Simulation summary

Crystal	Symmetry	Theory	Density of states within about 0.2 eV of the Fermi level [states/eV per atom]
hexagonal Al$_{3}$PtMg$_{3}$Si$_{2}$	P$\bar{6}$2m	rSCAN	0.222
tetragonal Al$_{2}$MoTi$_{3}$	P4/mmm	BLYP+SOC	0.644